First-principles data

## ThIr2Ge2 (I4/mmm, no. 139)
r2SCAN results
formation energy from the elements: -0.81 eV per atom

## La2Hf2N7 (C2/m, no. 12)
r2SCAN results
formation energy from the elements: -1.09 eV per atom

## NiCl3 (P-1)
r2SCAN+U+rVV10 results
formation energy from the elements: -0.63 eV per atom

## Na3Al(BO3)2 (P-3m1, no. 164)
r2SCAN results
formation energy from the elements: -2.51 eV per atom